Formula & Space group & experiment & Theory & Result \\
\hline
tetragonal NaLaZr2O6 & P4/mmm, no. 123 & - & PBEsol & stiffness matrix element C33 340.1 GPa; stiffness matrix element C44 55.82 GPa; Poisson's ratio (Voigt–Reuss–Hill average) 0.300; isotropic aggregate VP 7.139 km/s; transverse elastic wave velocity in the polycrystal 3.818 km/s; elastic-constant Debye temperature TD 530.0 K \\
tetragonal TaNbV2O10 & P4, no. 75 & - & PBEsol & stiffness matrix element C33 138.4 GPa; stiffness matrix element C44 39.72 GPa; Poisson's ratio (Voigt–Reuss–Hill average) 0.186; isotropic aggregate VP 5.201 km/s; transverse elastic wave velocity in the polycrystal 3.229 km/s; elastic-constant Debye temperature TD 448.6 K \\
trigonal Sc2InN3 & P-3m1, no. 164 & - & LDA & stiffness matrix element C33 402.7 GPa; stiffness matrix element C44 107.4 GPa; Poisson's ratio (Voigt–Reuss–Hill average) 0.247; isotropic aggregate VP 8.059 km/s; transverse elastic wave velocity in the polycrystal 4.670 km/s; elastic-constant Debye temperature TD 686.0 K \\
tetragonal CsPbClBr2 & P4/mmm, no. 123 & - & PBE & stiffness matrix element C33 47.31 GPa; stiffness matrix element C44 4.88 GPa \\
rhombohedral ScGaN2 & R-3m, no. 166 & - & PBE & stiffness matrix element C33 406.4 GPa; stiffness matrix element C44 74.38 GPa \\
hexagonal PbGe & P6_3mc, no. 186 & - & PBE & stiffness matrix element C33 71.88 GPa; stiffness matrix element C44 16.12 GPa; Poisson's ratio (Voigt–Reuss–Hill average) 0.282; isotropic aggregate VP 2.995 km/s; transverse elastic wave velocity in the polycrystal 1.651 km/s; elastic-constant Debye temperature TD 170.0 K \\
ScInN2 & P4/mmm & - & rSCAN & stiffness matrix element C33 316.2 GPa; stiffness matrix element C44 142.8 GPa \\
Janus SnSSe & - & - & optB88-vdW & stiffness matrix element C33 30.87 GPa; stiffness matrix element C44 9.99 GPa \\
tetragonal SnSi7 & P-4m2, no. 115 & - & PBEsol & stiffness matrix element C33 138.2 GPa; stiffness matrix element C44 63.12 GPa; Poisson's ratio (Voigt–Reuss–Hill average) 0.241; empirical Vickers hardness estimate 7.963 GPa; isotropic aggregate VP 7.152 km/s; transverse elastic wave velocity in the polycrystal 4.176 km/s \\
tetragonal Rb2InScSe4 & I-42m, no. 121 & - & AM05 & stiffness matrix element C33 68.89 GPa; stiffness matrix element C44 8.76 GPa \\
FeNiSi4 & P4/mmm & - & PBEsol & stiffness matrix element C33 240.0 GPa; stiffness matrix element C44 91.95 GPa; Poisson's ratio (Voigt–Reuss–Hill average) 0.340; isotropic aggregate VP 7.416 km/s; transverse elastic wave velocity in the polycrystal 3.652 km/s; elastic-constant Debye temperature TD 522.8 K \\
tetragonal ZrO2 (zirconia) & P4_2/nmc, no. 137 & Poisson's ratio = 0.31 (298 K, partially stabilised with 3 mol% Y2O3); ZrO2 (phase not stated): longitudinal speed of sound = 7020 m/s (ceramic, sample density 5.70 g/cm3), transverse speed of sound = 3660 m/s, or 3.66 km/s (ceramic, sample density 5.70 g/cm3) & PBE & stiffness matrix element C33 253.0 GPa; stiffness matrix element C44 9.24 GPa; Poisson's ratio (Voigt–Reuss–Hill average) 0.368; isotropic aggregate VP 6.212 km/s; transverse elastic wave velocity in the polycrystal 2.842 km/s; elastic-constant Debye temperature TD 423.1 K \\